Computed values

orthorhombic K2AgAu2 (Imm2) | r²SCAN+rVV10 | bulk modulus 38 GPa
tetragonal Mg11NiO12 (P4/mmm), temperature: 300, grain: 20 | Boltzmann equation in r²SCAN+U | mean width of the phonons, as a share of their frequency, at 300 K by the Boltzmann equation in r2SCAN+U 0.76 %
Zr3O2 (R-3c) | r²SCAN | resistivity at 300 K of a square wire 8 nm wide in r2SCAN, with any correction for spin-orbit coupling 104.6 μΩ cm | Drude lifetime of the electrons at 300 K in r2SCAN, with any correction for spin-orbit coupling 27.6 fs | phonon-limited resistivity at 77 K by Ziman's formula in r2SCAN, with any correction for spin-orbit coupling 8.61 μΩ cm | plasma energy in r2SCAN, with any correction for spin-orbit coupling 1.61 eV | rise of the phonon-limited resistivity with temperature at 300 K in r2SCAN, with any correction for spin-orbit coupling 0.390 % per K | ratio of the highest to the lowest resistivity by direction 1.38
monoclinic Bi3SbS6 (P21) | r²SCAN+rVV10 with the gap of HSE06, with independent particles | film's extinction coefficient k at 248 nm 2.73 | film's refractive index n at 248 nm 2.56